| Crystal | Space group | Case | Method | Remark | Result |
|---|---|---|---|---|---|
| AlY2LuO6 | P3m1 | - | SCAN+rVV10 | - | calculated band gap 3.85 eV |
| Ba2MgS3 | Immm | - | PET-OMAD-S (machine-learned potential) | - | energy of formation -1.76 eV per atom |
| F6K2MgZn | Fm-3m | - | evGW0@r2SCAN | - | calculated band gap 11.06 eV |
| CuRhScZr | F-43m | +0.75% (001) biaxial strain | DFT (r2SCAN) | without LO-TO splitting | top optical phonon 236 cm⁻¹ |
| AlNb2Ru3 | Cmmm | - | hybrid DFT (HSE06) | - | density of states within about 0.2 eV of the Fermi level 0.328 states/eV per atom |
| Au3Ba4Cu | P-6m2 | - | DFT-PBEsol | - | volume 37.8 Å³ per atom |
| Ta3PdZn2 | P4/mmm | - | DFT (r2SCAN) | - | volume 15.8 Å³ per atom |
| Al2InP3 | Imm2 | at a pressure of 3 GPa | r2SCAN+rVV10 | - | calculated smallest direct gap 1.855 eV |